First-principles data

crystal & system & functional & remark & result \\
\hline
initially bare rutile TiO2(110), after replacing 5.2 O per nm² by 2 Br each & reaction O(surface) + 2 HBr(g) → 2 Br(surface) + H2O(g), 1.15 nm² cell & r2SCAN+rVV10 & not checked against measurements; a rebuilt layer, which a real surface needn't reach; sensitive to the slab's thickness & mean ΔE$_{rxn}$ from zero up to this coverage -0.56 eV; incremental reaction energy, averaged from 3.5 per nm² up to this coverage 0.09 eV \\
hydroxylated α-Al2O3(1-102), with 4.1 terminal OH and 4.1 bridging OH per nm², after adsorbing 3.3 HF per nm² & reaction HF(g) → HF(surface, split or whole), surface area of 1.22 nm² per cell & rev-vdW-DF2//r2SCAN+rVV10 & not checked against measurements; the starting surface has a lower form & mean ΔE$_{rxn}$ from zero up to this coverage -2.21 eV; incremental reaction energy, averaged from 1.6 per nm² up to this coverage -2.09 eV \\